Calculated properties

SiH2(CH3)2* → SiH(CH3)2* + H* on Pt(111)
functional: r2SCAN+rVV10//rev-vdW-DF2
remark: the same calculation in rev-vdW-DF2 missed its lab check; it probably has a faster way to split; no saddle was found on the path; a reactant or product has no intact minimum
energy of the proposed path's top relative to the gas-phase reactant: -0.50 eV

decomposition of adsorbed Mo(C6H6)(CO)3 to adsorbed Mo(CO)3 and adsorbed C6H6 on Mo(110) with 11.4 preadsorbed H atoms per nm², in-plane cell area 1.75 nm²
functional: r2SCAN+rVV10//rev-vdW-DF2
remark: the same calculation in rev-vdW-DF2 missed its lab check on clean surfaces' barriers; the surface itself rearranges; only an estimate, as no saddle converged; the clean surface's value is doubtful
energy of the transition state less that on the clean surface, both relative to the gas: 4.22 eV

adlayer of NiCp on Al-terminated NiAl(100), in-plane cell area 1.0 nm²
functional: rev-vdW-DF2
work function (1.0 per nm²): 3.70 eV
mean Bader charge per adsorbate (1.0 per nm²): -1.40 e
work function (2.0 per nm²): 3.50 eV
mean Bader charge per adsorbate (2.0 per nm²): -1.44 e
work function (3.0 per nm²): 3.40 eV
mean Bader charge per adsorbate (3.0 per nm²): -1.42 e

4H-SiC (P63mc), Cd on Si's site, 4H polytype, charge +1, spin 3/2, on the hexagonal site of Si, about C3v symmetry, nucleus: Si with 4 C at 1.86 to 1.88 Å, 1.86 Å from the atom with the most spin, mean of 3 alike, the higher in isotropic coupling's size of 2 such
functional: r2SCAN on HSE06 geometries
remark: the isotropic part lacks core polarization
isotropic ²⁹Si hyperfine coupling a: 6.77 MHz
axial ²⁹Si hyperfine coupling b (A∥ = a + 2b): -0.34 MHz